First-principles data

crystal & space group & case & observed & functional & remark & result \\
\hline
Ba$_2$BrH$_3$ & #164 & selenium replacing bromine (Se$_\text{Br}$), substituted fraction x = 1/9 & - & r²SCAN & - & calculated energy gap between occupied and unoccupied states 0.000 eV \\
Y-Zr-Rh compound Y$_2$ZrRh$_3$ & #164 & - & - & r2SCAN+SOC & doubtful: it includes the strain energy of another functional's geometry & formation energy -0.85 eV per atom \\
Cs3PoSe & P-6 & Sb substituting for Po (site 2 of 2), 1 in 6 & - & r²SCAN & - & average bond length at the dopant site (9 nearest neighbors) 4.044 Å; volume change per atom 0.147 % \\
Zr-V-Ir compound Zr$_2$V$_3$Ir & #166 & - & - & TM & doubtful: the average over energy may be far from the value at the Fermi level itself, and can even change the other way & near-Fermi-level density of states (DOS, window half-width ≈ 0.4 eV) 0.841 states/eV per atom \\
Mo-Cu compound MoCu & #123 & (110) surface, film thickness 3.6 Å & - & HSE & - & near-Fermi-level density of states (DOS, window half-width ≈ 0.2 eV) 0.378 states/eV per atom \\
MnP-type PtGe & Pnma & (110) surface, 6.2 Å film & bulk PtGe (B31, Pnma): band gap 0 eV (a metal, no gap) & HSE & - & calculated E$_g$ 0.00 eV \\
O$_8$Si$_3$Ti & #143 & neutral oxygen vacancy (V$_\text{O}$) (site 4 of 4), supercell of 36 atoms & - & HSE & - & average nearest-neighbor outward relaxation at the defect site -0.334 Å; maximum atomic displacement in the host lattice 0.392 Å \\
Mo2ReSe6 & Cm & sheet, 2 layers & - & r2SCAN+D3(BJ) & - & vacuum work function 4.12 eV \\
K$_4$Pd$_2$SeTe$_3$ & #8 & - & - & r²SCAN & - & polycrystalline shear modulus in the Voigt-Reuss-Hill approximation 6.09 GPa; VRH Young's modulus 16.91 GPa; K$_2$PdSe$_2$–K$_2$PdTe$_2$ mixing energy (Cmc21 endmembers as reference) 10.45 meV per atom; Poisson's ratio (Hill) 0.388; longitudinal wave velocity of the polycrystalline aggregate 2.793 km s⁻¹; transverse wave speed c$_T$ in a polycrystalline solid 1.195 km s⁻¹ \\
CuInTe2 & I-42d & Zr substituting for In, 1 in 10 & - & GGA-PBEsol & - & ΔE$_{sub}$ 0.13 eV \\
Nb-Au compound Nb$_2$Au & #129 & (100) surface, film thickness 5.0 Å & - & HSE & - & near-Fermi-level density of states (DOS, window half-width ≈ 0.2 eV) 0.517 states/eV per atom \\
SnGe$_4$ (tin germanide) & #88 & (100) surface, 9.2 Å film with H-terminated surfaces & - & GGA-PBEsol & - & valence band maximum below the vacuum level 4.75 eV \\
V$_2$NiPt$_3$Si$_6$ (vanadium nickel platinum silicide) & #42 & - & - & r²SCAN & - & atomic volume 15.3 Å3/atom \\
FeIn2O4 & I41/amd & Cu substituting for Fe, 1 in 4 & - & GGA-PBEsol & - & ΔE$_{sub}$ 0.19 eV \\
As$_2$Te & #164 & neutral tellurium vacancy (V$_\text{Te}$) (3-fold site), supercell of 63 atoms & - & HSE06+D3(BJ) & - & calculated energy gap between occupied and unoccupied states 0.000 eV \\
Y-Ag compound YAg$_8$ & #139 & (101) surface, film thickness 7.6 Å & - & HSE & - & vacuum work function 3.86 eV \\